4H-SiC in P63mc, interstitial O next to interstitial O, 4H polytype, charge +1, spin 1/2, about Cs symmetry, nucleus: C with 1 O at 1.39 Å and 2 Si at 1.81 Å, with the most spin; DD-PBE0 on HSE06 geometries (remark: this charge is never the stable one); isotropic ¹³C hyperfine coupling constant: 95.2 MHz; axial component b of the carbon-13 hyperfine tensor (A∥ = a + 2b): 73.3 MHz; integrated spin magnetization in the atom's Voronoi volume: 0.692 electrons